With optB88-vdW//rev-vdW-DF2, we obtain for the decomposition SiIN(CH₃)₂* → N(CH₃)₂* + SiI* on Si/Ti-terminated C54-structured TiSi₂(131) (axes a < b < c) (remark: not checked against measurements; a bond is so stretched that an adsorbate may be little more than its pieces) a surface reaction energy ΔE, each adsorbate in its own cell of 0.19 eV.

With RPBE//rev-vdW-DF2, we obtain for *CHCHCCHCHCHCC + *O → *CHCHCCCHCHCC + *OH on Rh(100) (remark: not checked against measurements) a surface reaction energy ΔE, each adsorbate in its own cell of -0.01 eV.

With rev-vdW-DF2, we obtain for the reaction CH2N* → HCN* + H* on Co/Si-terminated CoSi2(110) (remark: not checked against measurements) a surface reaction energy ΔE, each adsorbate in its own cell of 0.41 eV.

Calculations on the ligand transfer Cl* + Hdmae → dmae* + HCl (dmae = 2-dimethylaminoethoxide), which hands dmae to a top Cu atom (originally bonded to 3 Cl) on (110) facet of CuCl (1.60 nm² cell) with HSE06-D3(BJ)//r2SCAN+rVV10 (remark: not checked against measurements; the whole slab distorted, so it may not be the real surface) yield a reaction energy from the separated reactants to the adsorbed products, before desorption of 1.08 eV and a reaction energy ΔE = E(separated products) − E(separated reactants), lowest-energy surface structure found of 0.52 eV.

Calculations on the reaction AsH2* + H* → AsH* + H2(g) (elimination from an adsorbed fragment; the group's H leaves with the other site's H) at two bonded surface atoms (Ga-AsH2 and Sb-H) on otherwise clean GaSb(110) (1.58 nm² cell) with RPBE//r2SCAN+rVV10 (remark: not checked against measurements; the path's product lies well above the lowest) yield an overall reaction energy, products separated of 0.15 eV, a ΔE_rxn (adsorbed products, before desorption) of 0.17 eV and an energy of desorption of the gaseous product of -0.02 eV.

Calculations on the reaction RuCl4* + AlCl2* → AlCl3* + RuCl3* on Al/Ru-terminated RuAl(110) with r2SCAN+rVV10//rev-vdW-DF2 (remark: this method puts whole depositions too far uphill; the slab's lower magnetic state isn't used) yield a surface reaction energy ΔE, each adsorbate in its own cell of 0.26 eV.

Calculations on the splitting of CHCHCHCH* into CHCHCH* and CH* on the Ni₂Al₃(101̄1) surface with aluminum as the outermost layer with r2SCAN+rVV10//rev-vdW-DF2 (remark: not checked against measurements) yield a surface reaction energy ΔE, each adsorbate in its own cell of -1.69 eV.

Calculations on the etch step (*Si)GeF3 + HF(g) + H2O(g) → *SiH + GeF4(g) + H2O(g) (HF breaking the last Ge-Si back bond, with H2O as the proton's relay; once the site has reacted with 2 HF) on Si₀.₅Ge₀.₅(100)-(2×1):H (one H per dimer atom) (at the Ge that starts bonded to F at 1.73, F at 1.75, F at 1.75 and Si at 2.39 Å, whose 2.39 Å bond breaks, 1.22 nm² cell) with r2SCAN+rVV10 (remark: not checked against measurements; may include the relief of strain in an etched pit; one random arrangement of the alloy) yield an energy of reaction for infinitely separated reactants and products of 0.25 eV, a reaction energy from separated reactants to adsorbed products of -0.72 eV and an energy to remove the two co-adsorbed product molecules to the gas phase of 0.97 eV.